Computed values

cesium palladium sulfide Cs₂PdS₂ (space group Immm) by DFT (PBEsol) -> volume 27.9 Å³ per atom